{"formula": "CrSn2F6", "sg": "P-1", "xc": "r²SCAN+U+rVV10", "layer electron affinity [eV]": 2.09, "layer thickness between outermost nuclei [Å]": 3.46, "layer spacing in the crystal [Å]": 5.63, "shortest contact between layers [Å]": 2.69}
{"formula": "CrSbO2F6", "sg": "P-1", "xc": "r²SCAN+U+rVV10", "layer electron affinity [eV]": 7.80, "layer thickness between outermost nuclei [Å]": 4.36, "layer spacing in the crystal [Å]": 5.14, "shortest contact between layers [Å]": 2.73}
{"formula": "SnTe", "sg": "Pnma", "xc": "r²SCAN+rVV10", "layer electron affinity [eV]": 3.29, "layer thickness between outermost nuclei [Å]": 3.03, "layer spacing in the crystal [Å]": 6.13, "shortest contact between layers [Å]": 3.72}
{"formula": "Na2ZrI6", "sg": "R-3", "xc": "r²SCAN+rVV10", "layer electron affinity [eV]": 4.48, "layer thickness between outermost nuclei [Å]": 3.42, "layer strain when freed [%]": 0.2, "layer spacing in the crystal [Å]": 6.76, "shortest contact between layers [Å]": 4.17}
{"formula": "Ca3HgCl8", "sg": "R-3m", "xc": "r²SCAN+rVV10", "layer electron affinity [eV]": 4.86, "layer thickness between outermost nuclei [Å]": 2.89, "layer strain when freed [%]": -0.7, "layer spacing in the crystal [Å]": 5.69, "shortest contact between layers [Å]": 3.68}
{"formula": "YSe2Cl2", "sg": "C2/m", "xc": "r²SCAN+rVV10", "layer electron affinity [eV]": 4.85, "layer thickness between outermost nuclei [Å]": 3.78, "layer spacing in the crystal [Å]": 6.33, "shortest contact between layers [Å]": 3.51}
{"formula": "ZrTi2Se6", "sg": "C2/m", "xc": "r²SCAN+rVV10", "layer electron affinity [eV]": 5.43, "layer thickness between outermost nuclei [Å]": 3.14, "layer strain when freed [%]": 0.0, "layer spacing in the crystal [Å]": 6.30, "shortest contact between layers [Å]": 3.71}
{"formula": "CsCrH2F6", "sg": "C2/c", "xc": "r²SCAN+U+rVV10", "layer electron affinity [eV]": 4.03, "layer net moment [μB per formula unit]": 3, "layer thickness between outermost nuclei [Å]": 3.07, "layer spacing in the crystal [Å]": 4.68, "shortest contact between layers [Å]": 2.50}